Computed values

Within PBEsol, Si substituting for P in AlB3P2Sb2 [Cmm2] (1 in 8) is found to have an electronic DOS in a window of about ±0.4 eV centered on the Fermi energy of 0.129 states/eV per atom. Within PBE, a neutral molybdenum-on-niobium antisite defect (site 2 of 2) in trigonal TiNb₂MoN₄ [P3m1, trigonal] (32-atom cell) is found to have an electronic DOS in a window of about ±0.4 eV centered on the Fermi energy of 0.400 states/eV per atom. A neutral Ir vacancy in IrCoCu2Al4 [Cmm2] (32-atom cell) was studied in PBEsol (remark: doubtful: the average over energy may be far from the value at the Fermi level itself, and can even change the other way), where its electronic DOS in a window of about ±0.4 eV centered on the Fermi energy equals 0.201 states/eV per atom. Iron on the manganese site in monoclinic MnNi₃O₄ [P2/m, monoclinic] (1 in 4) was studied in PBEsol, where its electronic DOS in a window of about ±0.4 eV centered on the Fermi energy equals 0.378 states/eV per atom, its spin polarisation near the Fermi level equals 32.73 %, its net spin magnetization integrated over the cell equals 0.395 Bohr magnetons and its max. atomic spin moment m_s equals 3.745 Bohr magnetons. Within PBE, hexagonal NbWB₄ [P6̄m2, hexagonal] is found to have an electronic DOS in a window of about ±0.4 eV centered on the Fermi energy of 0.247 states/eV per atom. Within LDA, arsenic on the phosphorus site (next to 3 Al and 1 In) in trigonal In₂AlN₂P [P3m1, trigonal] (1 in 6) is found to have an electronic DOS in a window of about ±0.4 eV centered on the Fermi energy of 0.079 states/eV per atom. Within PBEsol, trigonal Si₆Ge₅Sn [P3m1, trigonal] is found to have an electronic DOS in a window of about ±0.4 eV centered on the Fermi energy of 0.085 states/eV per atom. Within GFN1-xTB (tight binding), gallium on the silicon site (site 3 of 7) in monoclinic Si₇CGe₆ [Cm, monoclinic] (7.14% Ga) is found to have an electronic DOS in a window of about ±0.4 eV centered on the Fermi energy of 0.193 states/eV per atom.